Calculated properties

compound & symmetry & case & method & result \\
\hline
rutile vanadium dioxide & - & N$_{\mathrm{O}}$ center, 1 in 16 & PBE & density of states within about 0.4 eV of the Fermi level 0.696 states/eV per atom \\
S$_3$SeTiZr & P3m1 & As$_{\mathrm{Se}}$ center, 1 in 4 & LDA & density of states within about 0.4 eV of the Fermi level 0.353 states/eV per atom \\
AgCoAl & I4mm & neutral Al vacancy, 27-atom cell & PBEsol & density of states within about 0.4 eV of the Fermi level 0.705 states/eV per atom; spin polarisation near the Fermi level -19.90 %; largest spin moment on one atom 1.111 μB \\
As$_2$Cu$_2$MnNi & P2$_1$/m & - & revTPSS & density of states within about 0.4 eV of the Fermi level 0.464 states/eV per atom; spin polarisation near the Fermi level 12.08 %; largest spin moment on one atom 3.615 μB \\